First-principles data

CsN40Si16Ta14W2 in Amm2 by r2SCAN => density 7.05 g/cm³, energy above competing phases 36 meV/atom, cohesive energy 6.63 eV/atom, states at Fermi level 0.13 per eV per atom
Ni3Sc(001) surface in Cmcm by r2SCAN => surface energy 2.13 J/m2
Co3Ir(20-21) surface in P63/mmc by r2SCAN => surface energy 2.46 J/m2
Al2F6Hg in Fd-3m by r2SCAN+rVV10 => shear modulus 63 GPa, Young's modulus 155 GPa
SrTh(BO3)2 in Pmn21, (010) surface, against: GaN by band alignment (HSE06, as a correction to r2SCAN) (remark: about 2.1 eV less on a face of like energy) => barrier for electrons from GaN by HSE06 5.56 eV
MnGeF8 in C2/m by HSE06 => calculated least direct gap 3.80 eV, calculated band gap with spin-orbit coupling 3.80 eV
N16O9WZr15(0001) surface in R3 by r2SCAN (remark: may be polar) => surface energy 1.38 J/m2
YZn in Cmcm by r2SCAN => calculated band gap 0.00 eV [experimental value: YZn (Pm-3m): band gap 0 eV (a metal, no gap)]
Ga3SeTe2(010) surface in Cm by r2SCAN+rVV10 => surface energy 0.72 J/m2
yttrium(III) oxide in P42/nmc by r2SCAN => bulk modulus 122 GPa [experimental value: Y2O3 (Ia-3): bulk modulus 143 GPa]
Sc2SeTe2 in C2/c by HSE06 => calculated band gap 1.10 eV
C31PaTi30 in R-3 by r2SCAN => density 5.26 g/cm³, energy above competing phases 37 meV/atom, cohesive energy 7.11 eV/atom, states at Fermi level 0.15 per eV per atom